DFT results

ordered Ge0.5Si2Sn0.5C2 (P3m1, no. 156), -0.8% biaxial strain in the (11-20) plane / SevenNet-0 (machine-learned potential) / energy relative to the unstrained cell: 1.453 meV/atom / mean in-plane stress, positive in tension: -2.176 GPa
Ca2HgB2O6 (R-3m, no. 166) / PBE (remark: doubtful) / hole mass (harmonic mean over directions): 1.354 m_e
BAl4As3Sb2 (R3m, no. 160) / PET-OMat-S (machine-learned potential) / elastic constant C44: 28.52 GPa
Zr2Mo3C3Sn2 (P3m1), at 6 GPa / PBE / change in volume: -4.420 %
GeCO4 (P2, no. 3), on the lattice of SiCO4 / PBEsol / mean distance to the nearest neighbour: 1.473 Å / mean distance from the Ge site to its 4 nearest neighbours: 1.741 Å
Sr2HfTiO6 (Amm2) / r2SCAN / density: 6.330 g/cm³ / mean distance to the nearest neighbour: 2.091 Å / lattice constant a: 7.960 Å / lattice constant b: 5.712 Å / lattice constant c: 5.742 Å / mean distance from the Sr site to its 5 nearest neighbours: 2.761 Å
MnFePtNi5 (Immm, no. 71), +1% uniaxial strain along [001] / PBEsol / density of states within about 0.2 eV of the Fermi level: 0.794 states/eV per atom / spin polarisation near the Fermi level: -32.28 % / largest spin moment on one atom: 3.242 μB / energy relative to the unstrained cell: 0.613 meV/atom / uniaxial stress, positive in tension: 1.892 GPa
Hf5S7Se3 (P3m1) / PBE+D3(BJ) / formation energy: -1.58 eV/atom
ordered PbGe0.5Si2.5 (Cmm2, no. 35) / r2SCAN / density: 5.276 g/cm³ / mean distance to the nearest neighbour: 2.467 Å / lattice constant a: 8.160 Å / lattice constant b: 8.195 Å / lattice constant c: 5.907 Å / mean distance from the Pb site to its 4 nearest neighbours: 2.637 Å
TiRuIrAl (P4mm), +1.2% biaxial strain in the (110) plane / PBEsol / lowest optical phonon at the zone centre (negative if imaginary): 135.2 cm⁻¹
Pb7S4Se3 (R-3m, no. 166) / PBE / formation energy: -0.56 eV/atom
LaScTa2O8 (Cm, no. 8) / PBEsol / shortest distance from Ta to its first shell of neighbours: 1.836 Å / longest distance from Ta to its first shell of neighbours: 2.151 Å